orthorhombic niobium (Nb) (Fddd), (010)-plane biaxial strain: -0.75% by HSE06 hybrid DFT => electronic density of states near the Fermi level (within about 0.2 eV) 0.891 states/eV per atom, average v$_{F}$ 6.443 10⁵ m/s, strain energy 1.462 meV atom⁻¹, mean in-plane stress (negative in compression) -1.810 GPa
orthorhombic GeGa$_{2}$O$_{4}$ (Ama2) by GFN1-xTB (tight binding) => arithmetic mean of the Voigt and Reuss shear moduli 28.26 GPa, Young's modulus (Voigt–Reuss–Hill average) 72.39 GPa, Poisson's ratio (Voigt–Reuss–Hill average) 0.281, longitudinal sound velocity v$_{l}$ (polycrystalline) 4.705 km/s, transverse sound velocity v$_{t}$ of the polycrystalline aggregate 2.596 km/s, θ$_{D}$ from the mean sound velocity 344.6 K
monoclinic RuGe$_{2}$ (C2/m), +1% axial strain in the [100] direction by BLYP => electronic density of states near the Fermi level (within about 0.2 eV) 0.321 states/eV per atom, strain energy 0.835 meV atom⁻¹, applied uniaxial stress (σ > 0 for tension) 1.785 GPa
cubic tin dioxide (Pa$\bar{3}$) by HSE06 hybrid DFT => calculated E$_{g}$ 2.67 eV [lab value: SnO2 (phase not stated): band gap = 3.5 eV (before swift heavy ion irradiation)]
hexagonal lanthanum disilicide (LaSi$_{2}$) (P6/mmm) by AM05 => electronic density of states near the Fermi level (within about 0.4 eV) 0.625 states/eV per atom
monoclinic CsAlS$_{2}$ (C2/c), +2.4% axial strain in the [010] direction by r2SCAN meta-GGA => strain energy 1.011 meV atom⁻¹, applied uniaxial stress (σ > 0 for tension) 0.427 GPa
orthorhombic ZrRhPdAu (Pmmm) by rev-vdW-DF2 => V/N 16.4 Å^3/atom
SrMn2Sb2 (P-3m1) by MS-B86bl (remark: not the ground state; doubtful: it relaxed to a cell whose proportions differ from the given one's by over 8%) => net spin moment 1.96 μB per atom
rhombohedral Ga$_{2}$Al$_{2}$PAs$_{3}$ (R3m) by SevenNet-0 (machine-learned potential) => V/N 22.9 Å^3/atom
trigonal In$_{2}$GaN$_{3}$ (P3m1) by HSE06 hybrid DFT => V/N 14.1 Å^3/atom
tetragonal MgCdHg$_{2}$S$_{4}$ (I$\bar{4}$2m) by HISS => elastic constant C$_{13}$ 56.58 GPa, elastic constant C$_{33}$ 77.02 GPa, elastic constant C$_{44}$ 28.77 GPa, Poisson's ratio (Voigt–Reuss–Hill average) 0.361, longitudinal sound velocity v$_{l}$ (polycrystalline) 4.008 km/s, transverse sound velocity v$_{t}$ of the polycrystalline aggregate 1.870 km/s
cubic YIr$_{4}$In (F$\bar{4}$3m), same cell size and shape as YNi$_{4}$In by r²SCAN+rVV10 => electronic density of states near the Fermi level (within about 0.2 eV) 0.689 states/eV per atom
CsNa2RhCl6 (R-3, #148), at 8 GPa by r2SCAN meta-GGA => low-frequency dielectric constant 5.0
hexagonal Fe$_{3}$Sn, -1% axial strain in the [1$\bar{1}$00] direction by r2SCAN meta-GGA => lowest zone-center optical phonon frequency (negative if imaginary) 102.7 1/cm
orthorhombic CsRbPbBrI$_{3}$ (Imm2) by r²SCAN+SOC (remark: doubtful: the cell and its end members may not have kept one structure) => alloy formation enthalpy from the Immm parent compounds Cs$_{2}$PbBrI$_{3}$ and Rb$_{2}$PbBrI$_{3}$ 0.478 meV atom⁻¹
BaSrZrPdO6 (F-43m) by r2SCAN meta-GGA (remark: doubtful: the cell and its end members may not have kept one structure) => alloy formation enthalpy from the Fm$\bar{3}$m parent compounds Ba$_{2}$ZrPdO$_{6}$ and Sr$_{2}$ZrPdO$_{6}$ 5.081 meV atom⁻¹